Simulation summary

## the gas-phase ion-pair formation e⁻ + COCl2 → ClCO⁺ + Cl⁻ + e⁻
r²SCAN-D4//ωB97X-D3(BJ) results
remark: not checked against measurements
thermochemical threshold energy at 0 K: 8.16 eV

## amorphous InGaZnO4 quenched at 3 K/ps, O atom (bonded to 2 In, 1 Ga and 1 Zn; 3.47 Å from the defect) at interstitial H (charge +1; as a hydroxyl; nearest metals Zn at 2.5 Å, Zn at 2.6 Å, In at 2.7 Å, Zn at 2.9 Å and Zn at 3.0 Å)
DFT-r2SCAN results
remark: such values missed their lab check; a learned potential made the glass
quadrupole coupling C_Q of ¹⁷O: -2.25 MHz
field-gradient asymmetry η: 0.72